We ran r2SCAN+rVV10 on polar orthorhombic ZrO$_2$ (space group 29) with cation-site Tb at 6.25% and compensating O vacancies on 1.56% of the O sublattice (stress-free, one quasi-random Zr30Tb2O63 cell) and found that its Z*(Tb), mean is 4.04 e, its Z*(Zr), mean is 5.35 e and its Z*(O), mean is -2.67 e.